Simulation summary

1. SnAl2O4 [Cmcm, orthorhombic]: DD-r2SCANH theoretical band gap Eg 3.0 eV
2. CrTlF6 [R-3, rhombohedral]: PBEsol+SOC electronic DOS in a window of about ±0.2 eV centered on the Fermi energy 0.833 states/eV per atom, largest local spin magnetic moment μ_spin 1.050 Bohr magnetons, highest atom-resolved orbital moment mL in absolute value 0.078 Bohr magnetons
3. moschelite (mercurous iodide) [I4/mmm, tetragonal], at 0.5 GPa: r2SCAN+D3(BJ) unit-cell edge length a 4.868 Å, c lattice constant 11.76 Å, volumetric mass density 7.806 g/cm^3, mean NN distance 2.699 Å, shortest Hg–X distance (X any atom) 2.624 Å; vs measured: HgI (tetragonal, I4/mmm) at ambient pressure: a = 4.92, c = 11.61 Å, density = 7.7 g/cm³ (X-ray density)
4. TiTaNiCu2 [P4/nmm]: LDA (remark: doubtful) electronic DOS in a window of about ±0.2 eV centered on the Fermi energy 0.510 states/eV per atom
5. Ag2CaGe [Fm-3m]: HSEsol bulk modulus K 69 GPa
6. Ca2MgAg4Cd3 [P-4m2, tetragonal]: PBEsol softest optical mode frequency at q = 0 (negative if unstable) 42.63 cm^-1
7. Mg3HgSSe3 [Pm, monoclinic]: HSE06 E_onset (α = 10 μm⁻¹) 3.375 eV, power reflection coefficient at 589 nm 16.44 %, refractive index at 589 nm 2.364, absorption index k at 589 nm 0.002, refractive index at 193 nm 2.694, absorption index k at 193 nm 1.216
8. Ba2YInAg2S2Se4 [C2/m, monoclinic], +1.5% uniaxial strain along [100]: vdW-DF2 theoretical lowest direct band-gap energy E_dir 0.518 eV
9. monoclinic gallium oxide: LDA total-energy difference E − E_R-3c 3.56 meV/atom
10. WTi2Si2C5 [R3m, rhombohedral], at 10 GPa: r2SCAN change in cell volume -4.426 %
11. WCo2Ni [P4/mmm], +2.4% uniaxial strain along [001], other dimensions held: r2SCAN+rVV10 mean magnitude of the group velocity on the Fermi surface 2.426 10⁵ m/s
12. Y3In3Si [Imm2, orthorhombic]: PET-OMat-S (machine-learned potential) (remark: without LO-TO splitting) highest-frequency Γ mode without LO–TO splitting 330 cm^-1